Relaxed structures from a DFT study of these cases:
- a (110) superlattice of perovskite SrTiO3 and SrZrO3; 3 and 1 cation planes in turn, stress-free
- perovskite SrZrO3; stress-free

They can include metastable forms, forms that only their symmetry keeps from distorting, and reference structures, such as a clean host or a free molecule. Many lattices were held, and may come from another functional. Learned potentials proposed many of the starting structures, and made any amorphous part.

A crystal, started in the perovskite structure (48 O, 16 Sr, 12 Ti and 4 Zr atoms), loosely relaxed in PBEsol with the lattice free:
80
Lattice="0.0004 -0.0023 7.9298 7.8471 7.9337 -0.0019 -7.8298 7.9163 -0.0026" pbc="T T T"
Sr 0.091 0.099 0.011
Sr -0.039 3.914 0.023
O 5.676 9.896 0.043
Sr -3.98 11.777 0.044
Sr 0.022 11.894 0.02
Sr -0.065 7.82 0.052
Sr -3.952 7.879 0.052
O 3.84 5.915 1.57
O -0.073 9.868 1.59
O -3.894 5.928 1.721
O 0.015 1.973 1.77
O 2 7.843 1.808
O -1.924 11.798 1.817
Ti -1.964 2.011 1.916
O -1.941 3.987 1.923
O -5.863 7.94 1.881
Ti 1.95 1.984 2.048
O 1.95 3.936 1.982
Ti -1.969 5.939 2.046
Ti 1.96 5.915 2.035
Zr 5.875 5.949 1.97
O -1.967 7.896 1.987
Ti -1.957 9.867 2.05
Zr 1.969 9.909 1.969
Ti -5.841 5.983 2.106
O -0.01 5.953 2.147
O 5.847 8.017 2.112
O 1.932 11.978 2.052
O -3.928 9.902 2.159
O 0.088 13.907 2.316
O 4.006 9.958 2.363
O 1.775 1.953 3.92
O 5.446 5.798 3.948
O -2.143 5.915 3.916
O 2.175 5.957 3.883
O -5.532 6.069 3.907
O 1.532 9.759 3.946
O -1.74 9.916 3.896
Sr 0.063 0.102 3.961
O -1.619 2.111 3.984
Sr 3.82 3.87 4.005
Sr 0.033 4.006 3.967
Sr -3.851 4.059 3.98
Sr -0.093 7.828 3.998
Sr 3.914 7.922 3.964
Sr -3.881 7.963 4.026
Sr -0.001 11.881 3.976
O 0.094 13.933 5.533
O 4.005 9.969 5.578
O -0.02 5.957 5.687
O -3.93 9.926 5.705
Ti -1.925 2.023 5.805
O 1.919 3.934 5.843
O 5.82 8.014 5.827
O 1.911 11.972 5.779
O -5.84 7.944 5.944
O -1.986 7.895 5.854
Zr 1.964 9.902 5.936
Zr -1.942 13.86 5.933
O -1.93 3.981 5.987
Ti -1.947 5.943 6.01
Ti -5.875 5.97 5.999
O 2.032 7.828 6.015
Ti -5.865 9.895 6.009
O -1.873 11.79 6.028
O -3.902 5.916 6.108
Ti 1.925 5.889 6.072
Ti -1.985 9.855 6.087
O 0.015 1.951 6.157
O 3.845 5.858 6.284
O -0.068 9.825 6.303
O 1.759 13.856 7.846
Sr -3.819 4.051 7.926
O 1.617 5.805 7.873
O -1.771 5.965 7.879
Sr 3.938 7.931 7.897
O -2.296 9.766 7.886
O -5.687 9.923 7.882
O 2.408 10.05 7.912
O -1.511 14.014 7.91

A crystal, started in the perovskite structure (Sr4Ti3ZrO12), relaxed in PBEsol with the lattice free:
{"group": "P2_1", "cell": {"a": 5.566, "b": 7.948, "c": 11.15, "beta": 90.66}, "sites": [["O", "2a", 0.0293, 0.992, 0.2631], ["O", "2a", 0.0303, 0.995, 0.7791], ["O", "2a", 0.2309, 0.756, 0.6275], ["O", "2a", 0.2342, 0.2344, 0.6277], ["O", "2a", 0.2451, 0.7005, 0.3668], ["O", "2a", 0.2488, 0.2959, 0.366], ["O", "2a", 0.2501, 0.2411, 0.1219], ["O", "2a", 0.2516, 0.7485, 0.1222], ["O", "2a", 0.2528, 0.2734, 0.8753], ["O", "2a", 0.2542, 0.7192, 0.8757], ["O", "2a", 0.4581, 0.9992, 0.4648], ["O", "2a", 0.4765, 0.9944, 0.9873], ["Sr", "2a", 0.0008, 0.5096, 0.9954], ["Sr", "2a", 0.0011, 0.504, 0.501], ["Sr", "2a", 0.4962, 0.0083, 0.761], ["Sr", "2a", 0.4991, 0.5069, 0.7616], ["Ti", "2a", 0.0019, 0.2689, 0.2446], ["Ti", "2a", 0.0042, 0.7603, 0.2475], ["Ti", "2a", 0.4984, 0.761, 0.9994], ["Zr", "2a", 0.499, 0.7504, 0.5]]}

A crystal, started in the perovskite structure (Sr4Ti3ZrO12), relaxed in r2SCAN+rVV10 with the lattice free:
{"group": "P2_1", "cell": {"a": 5.576, "b": 7.958, "c": 11.175, "beta": 90.6}, "sites": [["O", "2a", 0.0257, 0.9922, 0.2622], ["O", "2a", 0.0264, 0.9951, 0.778], ["O", "2a", 0.2329, 0.7575, 0.6285], ["O", "2a", 0.2354, 0.2345, 0.6286], ["O", "2a", 0.244, 0.7036, 0.3672], ["O", "2a", 0.2467, 0.2928, 0.3667], ["O", "2a", 0.251, 0.2413, 0.1223], ["O", "2a", 0.2519, 0.271, 0.8759], ["O", "2a", 0.2523, 0.7501, 0.1225], ["O", "2a", 0.2535, 0.7221, 0.8761], ["O", "2a", 0.4619, 0.9993, 0.4661], ["O", "2a", 0.4801, 0.9946, 0.9882], ["Sr", "2a", 0.0004, 0.5086, 0.9956], ["Sr", "2a", 0.0009, 0.5037, 0.5015], ["Sr", "2a", 0.4965, 0.0072, 0.7607], ["Sr", "2a", 0.4982, 0.5063, 0.7614], ["Ti", "2a", 0.0019, 0.2683, 0.2446], ["Ti", "2a", 0.0039, 0.7597, 0.2473], ["Ti", "2a", 0.4987, 0.7607, 0.9995], ["Zr", "2a", 0.4992, 0.7504, 0.5]]}

A crystal, started in the perovskite structure (Sr4Ti3ZrO12), relaxed in LDA with the lattice free:
{"group": "P2_1", "cell": {"a": 5.524, "b": 7.828, "c": 11.065, "beta": 90.82}, "sites": [["O", "2a", 0.0322, 0.9947, 0.2629], ["O", "2a", 0.0334, 0.9969, 0.7798], ["O", "2a", 0.2307, 0.7557, 0.6274], ["O", "2a", 0.2334, 0.2366, 0.6276], ["O", "2a", 0.2454, 0.6976, 0.3666], ["O", "2a", 0.2485, 0.3002, 0.3662], ["O", "2a", 0.251, 0.2439, 0.1221], ["O", "2a", 0.2521, 0.7486, 0.1224], ["O", "2a", 0.2523, 0.276, 0.8755], ["O", "2a", 0.2534, 0.7192, 0.8758], ["O", "2a", 0.4513, 0.9994, 0.4621], ["O", "2a", 0.4738, 0.9969, 0.9876], ["Sr", "2a", 0.0004, 0.5071, 0.9954], ["Sr", "2a", 0.0014, 0.503, 0.502], ["Sr", "2a", 0.4951, 0.0062, 0.7618], ["Sr", "2a", 0.4984, 0.5052, 0.7622], ["Ti", "2a", 0.0029, 0.2663, 0.245], ["Ti", "2a", 0.0049, 0.7576, 0.2472], ["Ti", "2a", 0.4988, 0.7578, 0.9996], ["Zr", "2a", 0.4991, 0.7502, 0.4999]]}
